First-principles data

- Ta2Nb3As5 in C2/m: optB86b-vdW density of states within about 0.2 eV of the Fermi level 0.608 states/eV per atom
- Pt2NiCu in P-6m2: LDA density of states within about 0.2 eV of the Fermi level 1.390 states/eV per atom, mean Fermi velocity 2.666 10⁵ m/s, spin polarisation near the Fermi level -66.02 %, largest spin moment on one atom 0.824 μB
- B2 HfOs: PBE density of states within about 0.2 eV of the Fermi level 0.140 states/eV per atom
- Sb3InO4Se2 in Amm2: PBE density of states within about 0.2 eV of the Fermi level 0.083 states/eV per atom
- WC-type NbN, biaxial ε∥ = +1.2%, (10-10) plane: PBE density of states within about 0.2 eV of the Fermi level 0.105 states/eV per atom
- Mn3Ir in P63/mmc, biaxial ε∥ = +1.6%, (11-20) plane: LDA density of states within about 0.2 eV of the Fermi level 1.096 states/eV per atom
- Mg3Sb2P4 in P-43m, biaxial ε∥ = +2.4%, (001) plane: r2SCAN density of states within about 0.2 eV of the Fermi level 0.196 states/eV per atom, mean in-plane stress, positive in tension 1.524 GPa
- Se in C2/m: PBE (remark: doubtful) density of states within about 0.2 eV of the Fermi level 0.171 states/eV per atom
- La2AlNiO6 in P4/mmm, -0.5% biaxial strain in the (001) plane: PBEsol density of states within about 0.2 eV of the Fermi level 0.100 states/eV per atom, spin polarisation near the Fermi level 0.62 %, energy relative to the unstrained cell 0.835 meV/atom, mean in-plane stress, positive in tension -2.205 GPa
- Bi2Te3-type In2Te3, under biaxial strain of +2.4% in the (0001) plane, other dimensions fixed: PBE+D2 density of states within about 0.2 eV of the Fermi level 0.285 states/eV per atom
- NbSe2, isolated sheet, uniaxial strain εyy = -1.2%, y in-plane and ⊥ shortest lattice vector: GFN1-xTB (tight binding) density of states within about 0.2 eV of the Fermi level 1.610 states/eV per atom, energy relative to the unstrained cell 0.169 meV/atom, uniaxial stress, positive in tension -0.101 N/m
- NbW2 in P-3m1: revPBE density of states within about 0.2 eV of the Fermi level 0.449 states/eV per atom, mean Fermi velocity 7.706 10⁵ m/s
- Ba2FeVO6 in Pmm2, under biaxial strain of -4.5% in the (100) plane, other dimensions fixed: PBE density of states within about 0.2 eV of the Fermi level 0.245 states/eV per atom, spin polarisation near the Fermi level -31.33 %, largest spin moment on one atom 2.850 μB
- MnPtNi2 in Pmm2, biaxial ε∥ = +2%, (001) plane: LDA density of states within about 0.2 eV of the Fermi level 1.140 states/eV per atom, mean Fermi velocity 2.326 10⁵ m/s, spin polarisation near the Fermi level -13.38 %, largest spin moment on one atom 3.347 μB
- Ti3Ag5 in P4/mmm, lattice parameters set to Ti3Pd5 values: PBE density of states within about 0.2 eV of the Fermi level 0.732 states/eV per atom, spin polarisation near the Fermi level -3.08 %, largest spin moment on one atom 0.384 μB
- In2GaNAs2 in P3m1: PBE density of states within about 0.2 eV of the Fermi level 0.170 states/eV per atom
- Co2FeSi in Fm-3m: RPBE (remark: doubtful) density of states within about 0.2 eV of the Fermi level 0.684 states/eV per atom, spin polarisation near the Fermi level -47.11 %
- HfZrSi2 in P4/mmm: r2SCAN density of states within about 0.2 eV of the Fermi level 0.211 states/eV per atom, mean Fermi velocity 4.198 10⁵ m/s
- ThPt in Cmcm: PBEsol density of states within about 0.2 eV of the Fermi level 0.694 states/eV per atom, mean Fermi velocity 5.140 10⁵ m/s, shear modulus (Hill average) 28.59 GPa, Young's modulus (Hill average) 80.15 GPa, Poisson's ratio (Hill average) 0.402, longitudinal speed of sound in a polycrystal 3.425 km/s
- Hg2AuBi in F-43m: r2SCAN+rVV10 density of states within about 0.2 eV of the Fermi level 0.519 states/eV per atom, mean Fermi velocity 8.153 10⁵ m/s
- PtPdNi2Si4 in Pm: revPBE density of states within about 0.2 eV of the Fermi level 0.275 states/eV per atom
- BaAg4La in F-43m, lattice parameters set to BaMg4La values: PBE density of states within about 0.2 eV of the Fermi level 0.906 states/eV per atom
- D022 TaAl3: rev-vdW-DF2 density of states within about 0.2 eV of the Fermi level 0.163 states/eV per atom, mean Fermi velocity 3.560 10⁵ m/s
- TiCrRu2N2 in P4mm: SCAN density of states within about 0.2 eV of the Fermi level 1.168 states/eV per atom